DFT results

At the r2SCAN+rVV10 level, Ge5Se4S (C2/m) shows a bulk modulus of 66 GPa.

At the r2SCAN level, La2B4O9 (P-1, triclinic) shows a bulk modulus of 142 GPa.

At the PBEsol level, ZrNb2C2 (R-3m, rhombohedral) shows a bulk modulus of 228 GPa.

According to r2SCAN, TiNiGe (Pnma) has a bulk modulus of 172 GPa.

According to r2SCAN, ZnGa2S4 (P-42m, tetragonal) has a bulk modulus of 58 GPa.

According to r2SCAN, EuTi2Bi2O (P4/mmm, tetragonal) has a bulk modulus of 70 GPa.

At the r2SCAN level, Li2SnTe3 (Cc, monoclinic) shows a bulk modulus of 22 GPa.

At the r2SCAN level, Mn3Pt (P6_3/mmc, hexagonal) shows a bulk modulus of 120 GPa. In the lab, Mn3Pt (Pm-3m) shows a bulk modulus of 111 GPa.

According to r2SCAN, Zr3NiO (Cmcm, orthorhombic) has a bulk modulus of 162 GPa.

According to r2SCAN, Mg2Rh5BeB2 (P4/mbm, tetragonal) has a bulk modulus of 200 GPa.

At the r2SCAN level, Rh3CuZn4 (I4/mmm, tetragonal) shows a bulk modulus of 179 GPa.

At the r2SCAN level, Fe6AlGe (P4/mmm, tetragonal) shows a bulk modulus of 159 GPa.